First-principles data

At the ωB97M-V//r2SCAN+rVV10 level, the reaction Hf(SCH3)2* + CH3SH(g) → Hf(SCH3)3* + H* (on O) at a top Hf atom (originally bonded to 6 O) on clean m-HfO2(-111) (1.31 nm² slab cell) (remark: not checked against measurements; a state may be metastable) shows an energy of reaction for ligand uptake of 0.40 eV.
At the rev-vdW-DF2//r2SCAN+rVV10 level, the reaction Al(CH3)2* + F* + CH4(g) → Al(CH3)3* + HF(g) at a top Al atom (originally bonded to 2 O and 2 F) on amorphous Al2O3 surface with an F coverage of 7.2 nm⁻² (1.11 nm² slab cell) (remark: not checked against measurements; a state may be metastable; one patch of a glass that a learned potential made; the surface is metastable, as it has a lower form) shows an energy of reaction for ligand uptake of 3.23 eV.